We ran r²SCAN on an N dangling bond (backed by two Si) with S in place of the N near the interface of nitrided SiO2 on Si(001) (2.0 Å into the amorphous SiO2 from interface 2) (remark: one site in one model; not checked against measurements) and found that its passivation reaction energy (negative if exothermic) exchanging atoms with orthorhombic S8 and N2 molecules (Fermi level at mid-gap of Si) is -0.52 eV.